First-principles data

| Crystal | Space group | Theory | ΔH_f [eV per atom] |
|---|---|---|---|
| Ba₂AgAu₆Bi | #12 | r2SCAN | -0.46 |
| BaAgGa₃ | #107 | r2SCAN | -0.40 |
| K₆NpO₆ | #148 | r2SCAN+U | -2.12 |
| Y₂TeSe | #160 | r2SCAN+rVV10 | -1.83 |
| NiRh₂Zn₄ | #139 | r2SCAN | -0.36 |
| NiPd₂Zn₅ | #139 | r2SCAN | -0.34 |
| BiMg30CoO32 | P4/mmm | r2SCAN+U | -2.86 |
| LaAg₃Al₂ | #63 | r2SCAN | -0.31 |